Simulation summary

## bare W(110), C atom (in CO; bonded to O, and to 3 W of the surface) of the adsorbed product of the step Ru(dmbd)(CO)3 → Ru(dmbd)(CO)2* + CO* (dmbd = 2,3-dimethylbutadiene), coverage 0.88 per nm²
PBEsol ΔSCF on r²SCAN+rVV10 geometries results
remark: not checked against measurements; the product may have lower forms
core-level C 1s binding-energy shift (relative to C bonded to O and Ru in gaseous Ru(dmbd)(CO)3, after adding the adsorbate-free surface's work function): -3.11 eV

## rutile tin dioxide, N–vacancy defect pair (N_O–v_O), charge +2, spin 1/2, about C2v symmetry, nucleus: O with 3 Sn at 2.04 to 2.07 Å, 3.45 Å from the atom with the most spin, mean of 2 alike
r²SCAN on HSE06 geometries results
quadrupole coupling eQVzz/h of ¹⁷O: 6.25 MHz
net spin on the atom (in its Voronoi cell): 0.003 electrons